crystal	space group	case	functional	remark	result
HfZrS₂Se₂	Pm	two-dimensional structure, 1L nanosheet	optB88-vdW	doubtful	conduction-band effective mass 0.44 mₑ
V₃C₂(010) surface	Cmcm	film thickness 18.6 Å	PBEsol	-	mean density of states in a window of roughly ±0.2 eV centred on EF 0.562 states/eV per atom
ZnGa₄As₄S(112̄0) surface	R3m	film thickness 6.0 Å	r2SCAN+D3(BJ)-ATM	-	conduction band minimum below the vacuum level 4.7 eV
Zr₂PtSi₂(100) surface	P4/mbm	film thickness 6.3 Å	r2SCAN	-	mean nearest-neighbor separation 2.563 angstrom; z_max − z_min of the slab's atomic positions 5.255 angstrom; shortest interatomic distance d_min 2.408 angstrom